First-principles data

BiSbTe3 (space group R-3m), -1.5% uniaxial strain along [1-100] by PET-OMAD-S+D3(BJ) (machine-learned potential) → volume per atom 30 Å3/atom
L12 GeNi3 (space group Pm-3m) by WC → average Fermi velocity 1.617 10⁵ m/s